Computed values

rev-vdW-DF2 predicts that α-nitrogen (N) (-3.6% uniaxial strain along [110], other dimensions held) has an electron band mass of 1.69 mₑ.
HSE06 hybrid DFT gives Cr1 Cu2 Ge1 Se4 [#121] a largest local spin magnetic moment μ$_{spin}$ of 3.680 μB.
r2SCAN meta-GGA predicts that Nb1 S5 Ta1 [#129] (remark: doubtful: it relaxed to a cell whose proportions differ from the given one's by over 8%) has an atomic volume of 27.4 Å^3/atom.
WC predicts that YSc2InN4 [P2/m] has an orientationally averaged effective hole mass (harmonic average) of 0.402 mₑ.
CHGNet 0.3.0 (machine-learned potential) gives Co3 Re1 Ru4 [#35] (at 1.5 GPa) an atomic volume of 12.9 Å^3/atom.
PET-OMAD-S (machine-learned potential) predicts that Au2GeSe3 [Cc] has a bulk modulus K of 30 GPa.
GGA-PBEsol predicts that Cl1 H1 O1 Sr1 [#186] (+2.25% biaxial strain in the (11-20) plane) has a total energy per atom referenced to zero strain of 3.325 meV/atom and a mean in-plane stress (negative in compression) of 1.421 GPa.
GGA-PBEsol gives Ba2CdS3 [Pnma] a formation energy from the elements of -1.68 eV per atom.
optB86b-vdW gives LiNbFeSn [F-43m] an orientationally averaged effective hole mass (harmonic average) of 0.919 mₑ, a Voigt–Reuss–Hill shear modulus of 75.81 GPa, an E$_{Hill}$ of 194.6 GPa, a C$_{11}$ of 244.3 GPa and a C$_{12}$ of 102.6 GPa.
r2SCAN meta-GGA predicts that Mg3Ag2P2S [P4/mmm] (at 4 GPa) has an atomic volume of 17.1 Å^3/atom.
HSE06+D3(BJ) gives phosphorus(III) fluoride [#173] (at 2 GPa) a calculated min. direct gap of 7.522 eV.
r2SCAN meta-GGA gives ordered Mg$_{0.2}$Hg$_{0.8}$S$_{0.4}$Se$_{0.6}$ [#44] an atomic volume of 27.5 Å^3/atom.
r2SCAN meta-GGA predicts that WRhNi2 [I4/mmm] has a density of states within about 0.2 eV of the Fermi energy of 0.665 states/eV per atom and an average electron speed at the Fermi level of 3.451 10⁵ m/s.
r2SCAN meta-GGA predicts that Au6 Sb1 Ta1 [#123] (on the lattice of TaPd6Sb) has a density of states within about 0.2 eV of the Fermi energy of 0.585 states/eV per atom, a Voigt–Reuss–Hill shear modulus of 32.03 GPa, an E$_{Hill}$ of 92.94 GPa, a C$_{11}$ of 354.8 GPa, a C$_{12}$ of 308.2 GPa and a C$_{13}$ of 294.7 GPa.
GGA-PBEsol gives Nb2 Ni1 [#140] a formation energy from the elements of -0.17 eV per atom.
EAM (force field) predicts that C14 TaCo$_2$ [#194] (-1% biaxial strain in the (0001) plane) has a total energy per atom referenced to zero strain of 2.451 meV/atom and a mean in-plane stress (negative in compression) of -3.113 GPa.
OFR2 predicts that N1 Ta1 W1 [#129] has a formation energy from the elements of -0.86 eV per atom.
OFR2 gives MoWPt4Si6 [Pm] (-3% biaxial strain in the (001) plane) a density of states within about 0.4 eV of the Fermi energy of 0.221 states/eV per atom.
MGGAC predicts that ordered NaTaSe$_{1.5}$S$_{0.5}$ [#156] (-1% biaxial strain in the (0001) plane) has an electron band mass of 0.49 mₑ.
SevenNet-l3i5 (machine-learned potential) gives dimercury difluoride [#216] (remark: doubtful: it includes the strain energy of another functional's geometry) a relative total energy (I4/mmm phase taken as zero) of 319.2 meV/atom.
PET-OMat-S (machine-learned potential) gives Co2 Ni1 Pt6 [#69] a formation energy from the elements of -0.10 eV per atom.
GGA-PBEsol gives In2 Li1 Zn1 [#166] a lowest optical phonon frequency at Γ (imaginary shown as negative) of 39.01 cm-1.
GGA-PBEsol predicts that Co2 Fe1 Ni2 Pt1 [#8] has a net spin moment of 1.26 μB per atom.
GFN1-xTB (tight binding) predicts that In4GaYN6 [P3] has a bulk modulus K of 56 GPa.